First-principles data

WV$_{2}$MoSe$_{8}$ in Cm was studied in MACE-MPA-0 (machine-learned potential) (remark: doubtful: it includes the strain energy of another functional's geometry), where its E$_{mix}$ (ref. WV$_{3}$Se$_{8}$ and WMo$_{3}$Se$_{8}$, both Cm) equals 3.898 meV/atom.